According to LAK, HfNb₂TiO₈ (space group Cmm2) (+1.5% biaxial strain in the (010) plane) (remark: doubtful) has a spin polarization P close to the Fermi level of 91.99 %.
At the PBE level, LiFeP (space group P4/nmm) shows a N(E) within ~0.2 eV of EF of 0.515 states/eV per atom.